DFT results

| Compound | Case | Method | Remark | E_ads (negative for stable adsorption) [eV] |
|---|---|---|---|---|
| bis(1-dimethylamino-2-propoxo)nickel adsorbed on α-cristobalite SiO2(101) with 4.9 single silanols per nm² | coverage 0.61 per nm², intact | RPBE-D3//r²SCAN+rVV10 | the same calculation in r2SCAN+rVV10 missed its lab check | -1.69 |
| PCl3 adsorption on Si(100)-2×1 with a single Cl on each atom of every dimer | coverage 0.85 per nm², intact | HSE06-D3//r²SCAN+rVV10 | not checked against measurements | -0.37 |
| AlCl3 adsorbed on chlorinated α-Al2O3(0001), with 5.1 terminal Cl and 5.1 bridging OH per nm² | coverage 0.73 per nm², intact | r²SCAN+rVV10 | not checked against measurements; counts from the monomer, though the vapour can be largely dimers | -0.74 |
| pyrrole adsorbed on amorphous HfO2 with 6.7 OH per nm² | coverage 0.84 per nm², intact | RPBE-D3//r²SCAN+rVV10 | not checked against measurements; one small patch, and a learned potential made the glass | -0.77 |